Computed values

Within r²SCAN, HfTi2Ni9 (No. 194) is found to have a ΔH_f of -0.46 eV/atom.
low-cristobalite aluminium phosphate (No. 20) was studied in r²SCAN, where its net magnetic moment μ equals 0.00 μB/atom.
Within GGA-PBE, 4H-barium rhodate (No. 194) is found to have a ΔH_f of -1.62 eV/atom.
Within r²SCAN, YPd2Cd (No. 225) is found to have a net magnetic moment μ of 0.00 μB/atom.
Within r²SCAN, Hf2BTe MAX phase is found to have a bulk modulus K of 129 GPa.
Within GGA-PBE, HfAuAl (No. 216) is found to have a volume of 20.7 Å3/atom.
Within r²SCAN, NaMn2HO2 (No. 44) is found to have a largest local moment of 3.58 Bohr magnetons, a saturation magnetization of 0.00 T and a lowest energy among non-FM spin configurations, referenced to FM of -235 meV per magnetic atom.
MnCoB8 (No. 18) was studied in r²SCAN, where its volume equals 7.2 Å3/atom.